Simulation summary

formula; space group; system; theory; remark; result; experiment
NiPd2Sn4; Cm; -; BEEF-vdW; doubtful: it includes the strain energy of another functional's geometry; E_f -0.31 eV per atom; -
Sc2SeTe2; R-3m; -; OFR2; doubtful: it includes the strain energy of another functional's geometry; E_f -1.44 eV per atom; -
Ta2SnO6; C2/m; -1.6% biaxial strain in the (001) plane; r²SCAN; -; calculated E_g 2.50 eV; -
TaSn2PtTe8; P3m1; -; HSE06; doubtful: it includes the strain energy of another functional's geometry; E_f -0.23 eV per atom; -
HfRhPb; Pnma; +1.5% uniaxial strain along [100]; r²SCAN; -; "a 7.051 angstrom; b 4.250 angstrom; c-axis length 8.146 angstrom; mass per unit volume 13.29 g cm⁻³; average nearest-neighbour interatomic distance 2.747 angstrom; shortest Hf nearest-neighbour distance 2.720 angstrom"; -
Ba2SrWS6; C2/m; -; GW (G₀W₀@r2SCAN); -; calculated direct band gap 1.304 eV; -
Sn6H16O4P2; P-1; -; rVV10; -; calculated E_g 1.98 eV; -
Ga7Ge5; Cm; -; PET-OMAD-S (machine-learned potential); "doubtful; without LO-TO splitting"; highest Γ-point phonon frequency 183 cm-1; -
Zn5Te2SSe2; P1; P1-ordered, unlike-pair fraction 61%; HSE06; -; E_f -0.77 eV per atom; -
SbSeBr; P3m1; -; HSEsol; -; calculated E_g 1.29 eV; SbSeBr (Pnma): band gap 1.92 eV (single crystal, photoconductivity spectrum)
YCo2As2; I4/mmm; -; r²SCAN; -; average volume per atom 15.7 Å^3/atom; -
K2LiMnH6; P-3m1; -; LDA; -; magnetic moment 0.20 μ_B/atom; -
CaMnF6; Fm-3m; -; r²SCAN; -; max. atomic spin moment m_s 2.755 μ_B; -
YRhC; P4_2/mmc; in the YCoC lattice; PET-OMat-S (machine-learned potential); -; "elastic tensor component C44 41.40 GPa; Poisson's ratio ν_H in the Hill approximation 0.377; polycrystalline longitudinal elastic wave velocity v_l 6.101 km s⁻¹; polycrystalline transverse sound velocity 2.709 km s⁻¹; θ_D^el 368.1 K"; -
Eu2Au4GaGe3; P-4m2; -; MS-B86bl; -; "electronic DOS in a window of about ±0.2 eV centered on the Fermi energy 1.083 states/eV per atom; spin polarisation near the Fermi level 63.03 %; max. atomic spin moment m_s 6.514 μ_B"; -
La2PdAuAg4; P1; P1-ordered, unlike-pair fraction 67%; HSE06; doubtful: it includes the strain energy of another functional's geometry; E_f -0.43 eV per atom; -